Calculated properties

HfCl₄ on unpassivated amorphous InGaZnO₄, coverage 0.86 per nm², intact by rev-vdW-DF2//r²SCAN+rVV10 (remark: not checked against measurements; one small patch, and a learned potential made the glass) -> E_ads (negative for stable adsorption) -3.17 eV
V_O defect in amorphous In-Zn oxide, In/Zn = 1/2, 156-atom sample no. 2, Fermi level at the conduction band minimum, against ½O2 by DD-PBE0 (remark: a learned potential made the glass; not checked against measurements; corrected for the glass's own relaxation) -> formation energy of the most stable site plus percolation barrier for migration, charge +2 3.31 eV
clean GaN(112̄0) surface, reaction Mg(C5H5)2(g) → MgC5H5* + C5H5* (dissociative adsorption; MgC5H5 goes to the Ga atom and C5H5 to the N atom) at two bonded surface atoms (bare Ga and bare N), 1.14 nm² cell by rev-vdW-DF2//r²SCAN+rVV10 (remark: r2SCAN+rVV10 missed its lab check on barriers; a higher saddle may lie on the way; a lower path may exist; crowded by its periodic images; one fragment hasn't reached its own site; the saddle covers only a later part of the step; the saddle covers only part of the step) -> energy barrier measured from the start of the path 1.11 eV, apparent activation energy (TS relative to the separated reactants) -0.39 eV, reverse activation energy 0.82 eV, max(E_j − E_i) over all states i and later states j of the reaction path 1.11 eV
the gas-phase dissociation MoBr → Mo + Br by CCSD(T)//ωB97X-D3(BJ) (remark: not checked against measurements; includes a large, rough spin-orbit shift) -> 0 K bond dissociation energy 3.16 eV
SiH₃Cl* dissociation to SiH₂Cl* + H* on Si-terminated IrSi(011) (cell axes ordered b < a < c) by RPBE//rev-vdW-DF2 (remark: not checked against measurements) -> reaction energy for separately adsorbed reactants and products -1.40 eV
CF3C(O)CC(CF3)O adsorbed on Rh(211) by rev-vdW-DF2 (remark: this method missed its lab check) -> formation energy relative to H₂O(g), CH₄(g), HF(g) and H₂(g) 8.87 eV
clean Ge(001)-2×1, reaction Si2H6(g) → SiH3* + SiH3* (dissociative adsorption; the two halves go to the two atoms of one dimer) at whichever two nearby dimer atoms give the lowest path (bare Ge and bare Ge), 2.56 nm² cell by r²SCAN+rVV10 (remark: this method missed its lab check on barriers; a lower path may exist) -> transition-state energy relative to the adsorbed state 0.91 eV, apparent activation energy (TS relative to the separated reactants) 0.37 eV, reverse activation energy 2.34 eV, max(E_j − E_i) over all states i and later states j of the reaction path 0.91 eV
(212) twin boundary in rutile SnO2 by DFT-r2SCAN (remark: from thin grains and few k-points, so it can be tenths of an eV off; the two grains' band edges are offset, which narrows the gap) -> highest occupied eigenvalue relative to the bulk VBM -0.06 eV, lowest empty level relative to the bottom of the bulk conduction band -0.03 eV
the aqueous oxidation of the Si-H bond of Si(OSiH3)3-H (a cluster model of silicon's native oxide) by HO2⁻, 3 further explicit waters, etchant at 1 mol/L, multistep oxidation by ωB97M-V/SMD//B3LYP-D4 (remark: this method missed its lab check; probably too high, as this functional overestimates saddles with a long O-O bond) -> ΔG‡ of TS2 for H transfer with O–H formation, Si–H cleavage and O–O cleavage at 25 °C, measured from the separated reactants 64.9 kJ/mol
gas-phase ion-pair formation e⁻ + HfF4(NCMe) → HfF4⁻ + MeCN⁺ + e⁻, NCMe: acetonitrile by r²SCAN-D4//ωB97X-D3(BJ) (remark: not checked against measurements) -> E_th (thermochemical, 0 K) 12.06 eV
hydroxyl-covered monoclinic HfO₂(1̄11) with OH densities of 2.3 nm⁻² (terminal) and 2.3 nm⁻² (bridging), P atom (in C4H10O3P; bonded to 3 O and C) of reacted BuPO3H2 (split into C4H10O3P (on Hf) and H (on O)), coverage 0.76 per nm² by HSE06 ΔSCF on r²SCAN+rVV10 geometries (remark: its lab check passed, but had no case like this; other products may be lower) -> P 2p3/2 binding energy (referenced to the vacuum level of the adsorbate-free surface, calibrated to one measured line) 138.47 eV
a 3-layer stack of MoS2 in AbA BaB AbA stacking, sites lettered from the bottom, anions in capitals by DFT (LDA) (remark: not checked against measurements) -> lattice constant set equal to that of the freestanding monolayer 3.120 Å, electrostatic potential jump from the vacuum below to the vacuum above 0.0 mV, out-of-plane 2D polarisation (positive upwards) 0.000 pC/m
carbon at the Σ5 (210)[001] symmetric tilt grain boundary in bcc niobium, one solute atom per 0.98 nm² by DFT-r2SCAN (remark: not checked against measurements) -> surface segregation energy from an interstitial site in bulk Nb, solute at its most stable site on either fracture surface (negative if bound) -0.25 eV
Ir (iridium) in Fm3̄m, exchange of a solute Ge atom with a neighboring Ir vacancy, 2.72 Å jump with fractional vector 0, 0.5, 0.5 by RPBE (remark: not checked against measurements) -> activation barrier for the jump 0.16 eV
LaPtGe in I41md, r2SCAN structure by LAK -> areal ballistic conductance for transport normal to the (001) plane 0.255 ×10¹⁵ S/m², areal ballistic conductance for transport normal to the (100) plane 0.328 ×10¹⁵ S/m², areal ballistic conductance for transport normal to the (110) plane 0.375 ×10¹⁵ S/m², areal ballistic conductance for transport normal to the (101) plane 0.330 ×10¹⁵ S/m², areal ballistic conductance for transport normal to the (111) plane 0.373 ×10¹⁵ S/m²
a-SiO₂ (4.1 OH/nm²), reaction O-H* + SiH2(NEt2)2 → O-SiH(NEt2)2* + H2 (SiH2(NEt2)2 = bis(diethylamino)silane), 1.45 nm² cell by r²SCAN+rVV10 (remark: this method missed its lab check on barriers; one patch of a glass that a learned potential made; the slab has a lower form) -> apparent barrier (transition state vs. separated reactants) 0.21 eV
the reaction Mo(CH3)Cl2* → MoCl2* + CH3* on Mo(110) by harmonic transition-state theory on RPBE//rev-vdW-DF2 -> lg(k_fwd/s⁻¹) at 200 °C 12.3, lg(k_fwd/s⁻¹) at 300 °C 12.4, lg(k_fwd/s⁻¹) at 400 °C 12.4, base-10 logarithm of the per-site reverse rate constant in s⁻¹ at 300 °C and unit coverages 3.5
bixbyite indium sesquioxide, Fᵢ–N_{O} center, charge -1, spin 1/2, about C1 symmetry, nucleus: In with 5 O at 2.11 to 2.24 Å and 1 N at 2.19 Å, 2.19 Å from the atom with the most spin by DFT-HSE06 (remark: a lower, rearranged state exists; the isotropic part lacks core polarization) -> ¹¹⁵In isotropic hyperfine constant -155 MHz, anisotropic ¹¹⁵In hyperfine interaction constant b (A∥ = a + 2b) -2.45 MHz
a parallel bilayer of H-MoTe2 sliding from AbA BcB to AbA CaC stacking, at +2% biaxial strain, sites lettered from the bottom, anions in capitals by r²SCAN+rVV10 (remark: not checked against measurements) -> theoretical shear strength for interlayer slip 446 MPa, 2D stiffness coefficient C11 of a single layer 78.7 N/m, 2D stiffness coefficient C12 of a single layer 19.2 N/m
F on O's site in a stack of amorphous HfO2 and amorphous SiO2 between TiN(001) electrodes with 1.7 more O per nm², 11.0 Å from the electrode's outer plane at interface 1 (with the amorphous HfO2) and 1.2 Å from the boundary between the oxides, in the amorphous HfO2, at a site bonded to 3 Hf, 8.6×10¹³ per cm² by LAK (remark: one site in one model; includes a wider rearrangement of the stack; a lone defect's would differ; not checked against measurements) -> formation energy at the Fermi energy of the electrode, using F₂ and O₂ molecules as chemical potential references 0.96 eV
reaction of [Sb(OH)₃] with C₆H₈O₇ in water to give [Sb(C₆H₆O₇)(OH)] and 2 H₂O, ligand, in any protonation state: citrate by LC-ωPBE-D3(BJ)/SMD//B3LYP-D4 with no outer waters (remark: not checked against measurements, and ωB97M-V/SMD's mean absolute error on binding constants is 8.1 log units) -> logarithm of the equilibrium constant (log_10 K) at 25 °C 5.7
a-Si₃N₄ surface bearing 4.3 NH₂ groups and 4.3 NH groups per nm², reaction [C6H4N3]* + MoCl5 → Cl* + [C6H4N3]MoCl4 at a full inhibitor layer of benzotriazole (bound by benzotriazole + NH2* → C6H4N3* + NH3; 3.4 per nm²), 1.16 nm² cell, gas at 10 Pa by transition-state theory on rev-vdW-DF2//r²SCAN+rVV10 (remark: not checked against measurements; from a constrained structure, not a true saddle; its edge-sharing tetrahedra may be unusually reactive; one patch of a glass that a learned potential made; the slab has a lower form; with estimated vibrations) -> k_B T² d ln k/dT for the reaction from the adsorbed state at 400 °C 1.29 eV, log10 of the rate constant from the adsorbed state in s⁻¹ at 400 °C 1.0, log10(k_−1/s⁻¹) for the reverse step at 400 °C 6.0, log10 of the fraction of impinging molecules that react at 400 °C -11.7
interstitial hydrogen in amorphous gallium zinc oxide (Ga:Zn = 5:1), 174-atom sample no. 8, Fermi level at the conduction band minimum, against ½H2 by DFT-HSE06 (remark: a learned potential made the glass; not checked against measurements) -> E_form (q = +1, most stable site) -0.18 eV, formation energy at the most stable site in charge state -1 (hydride only at charge -1) 0.32 eV, formation energy at the energetically preferred site for a hydroxyl beside a pair of trapped electrons, net charge -1 0.15 eV
Al₃Ta (tantalum trialuminide) in I4/mmm, point defect Alᵢ, D022 structure by r²SCAN + transition-state theory with r²SCAN vibrations (remark: this method missed its lab check on diffusion in compounds) -> log10 D_defect (cm²/s) at 300 °C, in-plane (⊥ c) -12.6
Ta (tantalum metal) in Im3̄m, O at a vacancy trap site, O next to 5 Ta by DFT-r2SCAN -> d_min(O-Ta) 2.12 Å, distance from O to the nearest ideal Ta lattice site (vacant) 1.56 Å
HfSi2 in Cmcm, 0.2 at.% excess Si by PBEsol + transition-state theory with r²SCAN vibrations (remark: the same calculation in r2SCAN missed its lab check on diffusion in compounds; a lower path may exist) -> activation energy for net-transport (not tracer) diffusion of Si along the a axis at 300 °C 2.54 eV, log10 of the mass-transport (non-tracer) diffusion coefficient of Si along the a axis in cm²/s at 100 °C -35.1, log10 of the mass-transport (non-tracer) diffusion coefficient of Si along the a axis in cm²/s at 300 °C -23.1, log10 of the mass-transport (non-tracer) diffusion coefficient of Si along the a axis in cm²/s at 400 °C -19.8
tetragonal (P42/nmc) Hf0.5Zr0.5O2 with Be on 6.25% of the cation sites and compensating vacancies on 3.12% of the O sites, stress-free, one quasi-random Hf15Zr15Be2O62 cell by DFT (LDA) (remark: the same calculation in r2SCAN+rVV10 missed its lab check; functionals disagree widely) -> ε_r^S (static, mean) 36.0, ε_min^S (static, smallest principal value) 21.9, second-largest principal static permittivity at constant strain 35.7, largest principal static dielectric constant at fixed strain 50.4
wurtzite AlN with Sc on 50% of the cation sites, with the dopants confined to every second basal plane, stress-free, Al24Sc24N48 cell by DFT-HSE06 (remark: this method missed its lab check) -> calculated VBM–CBM gap (counting any defect levels) 4.54 eV
amorphous In-Ga-Zn oxide (In:Ga:Zn = 3:2:1), O atom (bonded to 2 In and 1 Ga; 3.91 Å from the defect) at interstitial H (charge -1; as a hydroxyl; nearest metals In at 2.6 Å, In at 2.7 Å, In at 2.9 Å, In at 2.9 Å and Ga at 3.2 Å) by DFT-r2SCAN (remark: not checked against measurements; a learned potential made the glass; it may ionize in a larger cell; metals trap two of the electrons, and in HSE06 such forms are almost never as stable as charge +1; without the cell's charged background, about 0.2 eV higher per unit of positive charge; with the core hole its sign may differ) -> O 1s binding energy shift without final-state effects, relative to the O average in the defect-free film -0.27 eV, initial-state ΔBE(O 1s) vs. the same atom without the defect 0.01 eV
clean (100)-oriented TiN surface, reaction [C5H7O2]* + WF6 → F* + [C5H7O2]WF5* at a full inhibitor layer of acetylacetone (enol) (bound by Hacac → C5H7O2* + ½ H2; 3.4 per nm²), less one molecule per cell,, 1.78 nm² cell, gas at 10 Pa by transition-state theory on r²SCAN+rVV10 (remark: not checked against measurements; from a constrained structure, not a true saddle; its electronic state is in doubt; other bonds change too; the adsorbed precursor is ionized, so this holds only at about one per cell; with estimated vibrations) -> lg(r_net / s⁻¹) per site, competing pathways excluded, T = 250 °C 4.1, lg(r_net / s⁻¹) per site, competing pathways excluded, T = 400 °C 4.1, lg(r_net / s⁻¹) per site, competing pathways excluded, T = 550 °C 3.9
RuAl in Pm-3m, in compression along [111], other stresses relaxed by RPBE (remark: past the first instability in r2SCAN) -> σ_true (compression positive) at compressive strain ε = 12% 64.6 GPa, σ_true (compression positive) at compressive strain ε = 14% 82.3 GPa, σ_true (compression positive) at compressive strain ε = 16% 102.3 GPa, σ_true (compression positive) at compressive strain ε = 18% 124.5 GPa, σ_true (compression positive) at compressive strain ε = 20% 149.7 GPa, σ_true (compression positive) at compressive strain ε = 22% 179.1 GPa
aqueous oxidation of the Si-Si bond of Si(SiH3)(CH3)(OH)-SiH3 (a cluster model of silicon with carbon) by peracetic acid, 3 further explicit waters, etchant at 1 mol/L, multistep oxidation by B3LYP-D4/C-PCM (remark: this method missed its lab check) -> ΔG(lower → upper point) at T = 25 °C using the barrier-determining pair from ωB97M-V 100.1 kJ/mol